With DFT (PBEsol), we obtain for a Ga$_{In}$ center (next to 8 In and 4 Sn) in Sn$_{4}$In$_{3}$ [I4/mmm, No. 139] (on 1 of 15 sublattice sites) a density of electronic states g(E) within roughly 0.4 eV on either side of the Fermi level of 0.496 states/eV per atom.